r2SCAN+rVV10//rev-vdW-DF2 predicts that the reaction Sc(N(CH3)2)3* → Sc(N(CH3)2)2* + N(CH3)2* on Al/Sc-terminated Al3Sc(111) precovered with 15.3 Al per nm² (periodic surface cell of 2.03 square nanometres) (remark: the same calculation in rev-vdW-DF2 missed its lab check on clean surfaces' barriers; the surface itself rearranges; only an estimate, as no saddle converged) has an energy of the transition state relative to the gas-phase reactant of -3.27 eV and an energy of the transition state less that on the clean surface, both relative to the gas of -1.07 eV.

rev-vdW-DF2 gives the reaction HCl* → Cl* + H* on Si-terminated IrSi(011) (axes b < a < c) precovered with 8.9 Cl per nm² (periodic surface cell of 1.57 square nanometres) (remark: this method missed its lab check on clean surfaces' barriers; any barrier to entering the layer is left out) an energy of the transition state relative to the gas-phase reactant of -0.02 eV.

rev-vdW-DF2 gives the surface reaction RhH(PF3)4(ads) → RhH(PF3)3(ads) + PF3(ads) on NH-covered Rh(111) (5.7 NH per nm²) (periodic surface cell of 1.57 square nanometres) (remark: this method missed its lab check on clean surfaces' barriers; any barrier to entering the layer is left out) an energy of the transition state relative to the gas-phase reactant of -0.91 eV.

rev-vdW-DF2 predicts that the reaction RuCp2* → Ru(cyclo[CCHCHCHCH])(Cp)* + H* on Ru(0001) precovered with 3.8 CO per nm² (periodic surface cell of 1.59 square nanometres) (remark: this method missed its lab check on clean surfaces' barriers; any barrier to entering the layer is left out) has an energy of the transition state relative to the gas-phase reactant of -1.12 eV.

rev-vdW-DF2 gives the reaction AlH3(N(CH3)3)* → AlH2(N(CH3)3)* + H* on Al-terminated Al3Ta(110) precovered with 7.2 Br per nm² (1.4 nm² cell) (remark: this method missed its lab check on clean surfaces' barriers; the layer has a lower arrangement that the search missed; the surface itself rearranges; may include a further rebuilding of the surface) an energy of the transition state relative to the gas-phase reactant of -0.35 eV.

r2SCAN+rVV10//rev-vdW-DF2 gives the loss of one F atom from adsorbed MoF6 to the Mo(110) surface, leaving MoF5* and F*, at an oxygen precoverage of 10.7 atoms per nm² (periodic surface cell of 1.12 square nanometres) (remark: the same calculation in rev-vdW-DF2 missed its lab check on clean surfaces' barriers; the layer has a lower arrangement that the search missed; the layer rearranges into a higher form than its reference, and a lower one may exist; any barrier to entering the layer is left out) an energy of the transition state relative to the gas-phase reactant of -1.87 eV.

r2SCAN+rVV10//rev-vdW-DF2 gives the reaction HCHO* → HCO* + H* on Ir(111) precovered with 1.9 (Cp) per nm² (1.61 nm² cell) (remark: the same calculation in rev-vdW-DF2 missed its lab check on clean surfaces' barriers; the layer has a lower arrangement that the search missed; any barrier to entering the layer is left out; the saddle is mainly another motion than the bond's breaking) an energy of the transition state relative to the gas-phase reactant of -1.12 eV.

r2SCAN+rVV10//rev-vdW-DF2 gives the reaction Si2H6* → 2 SiH3* on Ru/Si-terminated CsCl-type RuSi(110) precovered with 7.2 Cl per nm² (0.97 nm² cell) (remark: the same calculation in rev-vdW-DF2 missed its lab check on clean surfaces' barriers; the surface itself rearranges; the layer rearranges into a higher form than its reference, and a lower one may exist; any barrier to entering the layer is left out) an energy of the transition state relative to the gas-phase reactant of -1.19 eV.

RPBE//rev-vdW-DF2 gives Si3H8(a) → SiH3SiH2SiH2(a) + H(a) on Si-terminated TaSi2(10-12) predosed to a coverage of 15.7 F atoms/nm² (periodic surface cell of 1.53 square nanometres) (remark: the layer has a lower arrangement that the search missed; the surface itself rearranges; counts from the reactant's rearranged layer; the search may have missed a lower arrangement of the layer; may include a further rebuilding of the surface) an energy of the transition state relative to the gas-phase reactant of 1.64 eV.

optB88-vdW//rev-vdW-DF2 predicts that the reaction Si3H8* → SiH3SiH2* + SiH3* on Si-terminated NbSi2(10-12) whose surface already holds 7.8 CH3O per nm² (periodic surface cell of 1.53 square nanometres) (remark: the same calculation in rev-vdW-DF2 missed its lab check on clean surfaces' barriers; the surface itself rearranges; only an estimate, as no saddle converged) has an energy of the transition state relative to the gas-phase reactant of 2.06 eV.

RPBE//rev-vdW-DF2 predicts that the reaction HF* → F* + H* on Al-terminated Al3Ti(110) precovered with 15.0 F per nm² (1.4 nm² cell) (remark: the layer has a lower arrangement that the search missed; the barrier may be too high, as the path starts above the reactants' lowest state; the surface itself rearranges; counts from the reactant's rearranged layer; the top may be too high, as its layer is in a higher form than the reactant's; may include a further rebuilding of the surface; a lower path, on which other bonds change too, may exist; the saddle is mainly another motion than the bond's breaking) has an energy of the transition state relative to the gas-phase reactant of 2.00 eV and an energy of the transition state less that on the clean surface, both relative to the gas of 1.84 eV.

optB88-vdW//rev-vdW-DF2 gives the reaction SiH3N(CH3)2* → N(CH3)2* + SiH3* on Ni-terminated δ-Ni2Si(100) (axes b < a < c) precovered with 5.7 Cl per nm² (periodic surface cell of 1.05 square nanometres) (remark: the same calculation in rev-vdW-DF2 missed its lab check on clean surfaces' barriers; the layer rearranges into a higher form than its reference, and a lower one may exist) an energy of the transition state relative to the gas-phase reactant of -0.97 eV and an energy of the transition state less that on the clean surface, both relative to the gas of 0.29 eV.

rev-vdW-DF2 predicts that the reaction AlCl* → Al* + Cl* on Al/Rh-terminated RhAl(110) precovered with 4.9 AlCl per nm² (periodic surface cell of 1.01 square nanometres) (remark: this method missed its lab check on clean surfaces' barriers; the barrier may be too high, as the path starts above the reactants' lowest state; any barrier to entering the layer is left out) has an energy of the transition state relative to the gas-phase reactant of -1.10 eV.

r2SCAN+rVV10//rev-vdW-DF2 gives the reaction Ru(Me-amd)2(CO)2* → Ru(Me-amd)2(CO)* + CO* on Al-terminated RuAl(100) precovered with 1.9 Me-amd per nm² (1.61 nm² cell, Me-amd: N,N'-dimethylacetamidinate) (remark: the same calculation in rev-vdW-DF2 missed its lab check on clean surfaces' barriers; any barrier to entering the layer is left out; DFT didn't follow the whole path) an energy of the transition state relative to the gas-phase reactant of -1.34 eV.

rev-vdW-DF2 predicts that the reaction MoBr4* → MoBr3* + Br* on Si-terminated Mo3Si(110) precovered with 7.4 Cl per nm² (1.35 nm² cell) (remark: this method missed its lab check on clean surfaces' barriers; the layer rearranges into a higher form than its reference, and a lower one may exist; any barrier to entering the layer is left out) has an energy of the transition state relative to the gas-phase reactant of -0.55 eV.

optB88-vdW//rev-vdW-DF2 gives loss of one N(CH3)2 ligand from adsorbed Al(N(CH3)2)3 to give adsorbed Al(N(CH3)2)2 and adsorbed N(CH3)2 on Al/Ni-terminated NiAl(110) carrying 8.5 CO per nm² (periodic surface cell of 1.64 square nanometres) (remark: the same calculation in rev-vdW-DF2 missed its lab check on clean surfaces' barriers; the surface itself rearranges; any barrier to entering the layer is left out) an energy of the transition state relative to the gas-phase reactant of -0.16 eV.

r2SCAN+rVV10//rev-vdW-DF2 gives the reaction Cu(P(CH3)3)(acac)* → Cu(acac)* + P(CH3)3* on Al-terminated θ-CuAl2(001) precovered with 5.5 C2H5 per nm² (1.83 nm² cell, acac: acetylacetonate) (remark: the same calculation in rev-vdW-DF2 missed its lab check on clean surfaces' barriers; the surface itself rearranges; the layer rearranges into a higher form than its reference, and a lower one may exist; a lower path, on which other bonds change too, may exist; any barrier to entering the layer is left out) an energy of the transition state relative to the gas-phase reactant of -0.69 eV.

optB88-vdW//rev-vdW-DF2 predicts that the SiCl3–Cl bond-breaking step SiCl4* → SiCl3* + Cl* on Si-terminated NiSi2(111) with 1.7 PF3 nm⁻² preadsorbed (periodic surface cell of 1.15 square nanometres) (remark: the same calculation in rev-vdW-DF2 missed its lab check on clean surfaces' barriers; any barrier to entering the layer is left out; only an estimate, as no saddle converged) has an energy of the transition state relative to the gas-phase reactant of -0.16 eV.

r2SCAN+rVV10//rev-vdW-DF2 predicts that the surface reaction SiH3CH3* → SiH2CH3* + H* over CoSi(100) (Co/Si termination) at a Me-amd coverage of 3.2 per nm² (1.56 nm² cell, Me-amd: N,N'-dimethylacetamidinate) (remark: the same calculation in rev-vdW-DF2 missed its lab check on clean surfaces' barriers; the layer has a lower arrangement that the search missed; the slab's lower magnetic state isn't used) has an energy of the transition state relative to the gas-phase reactant of -0.10 eV.

rev-vdW-DF2 gives the reaction Si2H6* → 2 SiH3* on Si-terminated tetragonal MoSi2(112) precovered with 19.4 Mo per nm² (1.24 nm² cell) (remark: this method missed its lab check on clean surfaces' barriers; the surface itself rearranges; the layer rearranges into a lower form than its reference; the path may rise further; only an estimate, as no saddle converged; further bonds break past the saddle) an energy of the transition state relative to the gas-phase reactant of -3.13 eV.

rev-vdW-DF2 gives the reaction SiHCl3* → SiHCl2* + Cl* on Si-terminated CoSi2(111) precovered with 3.4 acac per nm² (1.49 nm² cell, acac: acetylacetonate) (remark: this method missed its lab check on clean surfaces' barriers; the layer has a lower arrangement that the search missed; the barrier may be too high, as the path starts above the reactants' lowest state; counts from the reactant's rearranged layer; the top may be too high, as its layer is in a higher form than the reactant's; the barrier may be too low, as DFT didn't follow the whole path) an energy of the transition state relative to the gas-phase reactant of 1.57 eV.

rev-vdW-DF2 gives SiH3N(CH3)2* → SiH2N(CH3)2* + H* on O-precovered, Si-terminated tetragonal WSi2(112) (12.9 O/nm²) (periodic surface cell of 1.24 square nanometres) (remark: this method missed its lab check on clean surfaces' barriers; the surface itself rearranges; may include a further rebuilding of the surface; any barrier to entering the layer is left out) an energy of the transition state relative to the gas-phase reactant of -0.17 eV.

r2SCAN+rVV10//rev-vdW-DF2 predicts that the reaction Ni(tmeda)Cl2* → NiCl2* + tmeda* on Ni/Si-terminated NiSi(111) precovered with 3.9 I per nm² (1.54 nm² cell, tmeda: tetramethylethylenediamine) (remark: the same calculation in rev-vdW-DF2 missed its lab check on clean surfaces' barriers; the path may rise further; any barrier to entering the layer is left out; only an estimate, as no saddle converged; may be bound too weakly, as this method favours another spin) has an energy of the transition state relative to the gas-phase reactant of -1.00 eV.